According to HSE06 with spin–orbit coupling, n-type carriers in downeyite (selenious anhydride) has a thermoelectric power at 600 K and a carrier density of 1e+18 cm⁻³ of -654 uV/K, a thermoelectric power at 600 K and a carrier density of 1e+19 cm⁻³ of -456 uV/K, a thermoelectric power at 600 K and a carrier density of 1e+20 cm⁻³ of -264 uV/K and a thermoelectric power at 600 K and a carrier density of 1e+21 cm⁻³ of -106 uV/K. At the r2SCAN+rVV10 and r2SCAN level, In2SeS2 [I4_1md, No. 109] shows an electron polaron coupling constant α of 0.981, an E_b (electron polaron) of 25 meV, an electron polaron mass of 0.32 m_e and an average energy of the polar longitudinal-optic modes of 26 meV. According to r²SCAN, La4YN5 [I4, No. 79] has a position of the strongest infrared absorption band of 24 cm-1, an intensity of the strongest IR band of 14246 km/mol, a sum of infrared (IR) band intensities of 21180 km/mol and a largest ω_LO among the polar modes of 506 cm-1. According to r2SCAN with spin–orbit coupling, free holes in cubic Rb2KHoF6 (remark: The holes are so heavy that they may hop rather than move in bands, which the calculation assumes) has a largest ratio of power factor to scattering time at 300 K of 28 ×10¹⁰ W/(m K² s), a largest ratio of power factor to scattering time at 600 K of 26 ×10¹⁰ W/(m K² s) and a largest ratio of power factor to scattering time at 900 K of 22 ×10¹⁰ W/(m K² s). At the r2SCAN+U level, spinel MnIn2O4 shows an atomic volume of 13 Å³/atom. At the HSE06 with spin–orbit coupling level, electrons in Ba3V4O13 [C2/c] (remark: The electrons are so heavy that they may hop rather than move in bands, which the calculation assumes) shows a thermoelectric power at 300 K and a carrier density of 1e+18 cm⁻³ of -736 uV/K, a thermoelectric power at 300 K and a carrier density of 1e+19 cm⁻³ of -538 uV/K, a thermoelectric power at 300 K and a carrier density of 1e+20 cm⁻³ of -339 uV/K and a thermoelectric power at 300 K and a carrier density of 1e+21 cm⁻³ of -136 uV/K. At the r²SCAN level, LuY15O24 [C2, No. 5] (remark: signs depend on the cell's orientation) shows a piezoelectric stress coefficient e34 of -0.02 C/m2 and a piezoelectric stress coefficient e36 of 0.00 C/m2. According to HSE06, KGdGeS4 [P21] has an electronic part of the relative permittivity (ε_el) of 4.43, a RI of 2.10, a double refraction of 0.274, a below-bandgap Fresnel reflectance of 0.127 and a clamped-ion polarisability of 22.3 Å³ per formula unit.